DFT results

lanthanum zirconate (La₂Zr₂O₇) [Fd-3m], nitrogen at the oxygen position, Wyckoff position 48f (0.42, 0.12, 0.12), at the chemical potential limit most favorable to the defect / r2SCAN with HSE06 band edges / formation energy in the +3 charge state with the Fermi level at the valence band maximum: -3.61 eV / formation energy in the +2 charge state with the Fermi level at the valence band maximum: -1.86 eV / formation energy in the 0 charge state with the Fermi level at the valence band maximum: 2.11 eV / formation energy in the -1 charge state with the Fermi level at the valence band maximum: 4.11 eV
CmI₃ [R-3] / r2SCAN+rVV10 / formation enthalpy: -1.52 eV/atom
ZnIn2SnP4 [I-42m], Sb on Sn's site, in the growth that favours it most / r2SCAN with HSE06 band edges / energy of defect formation with the Fermi level at the gap centre: 0.96 eV
Ta₆O₁₃(TeO₃)₂ [P6₃/m], antimony at the tellurium position, in the growth environment that most promotes this defect / r2SCAN+rVV10 with HSE06 band edges / energy of defect formation with the Fermi level at the gap centre: 0.97 eV
4H-silicon carbide [P6₃mc], germanium at the silicon position complexed with boron at the carbon position / HSE / E(+/0) - E_VBM: 0.11 eV / E_CBM - E(+/0): 3.03 eV / E(0/−) - E_VBM: 0.62 eV / E_CBM - E(0/−): 2.52 eV
Ba(PF6)F [P-1], Ho on Ba's site / HSE (remark: 4f levels left out) / E(+/−) - E_VBM: 5.62 eV / E_CBM - E(+/−): 3.07 eV
Eu₂GeB₂O₈ [Pbcn], (110) face, terminated by O (out of GeO₂), with GeO (out of GeO₂) and BO beneath / r²SCAN / specific surface energy: 1.08 J m⁻²
ScAu₂ [I4/mmm], (101) face, Sc-terminated, with Au beneath and, on the other side, Au-terminated, with Au beneath / r²SCAN / mean surface excess energy per unit area: 1.68 J m⁻² / mean tensile surface stress τ (in-plane average): 1.2 N/m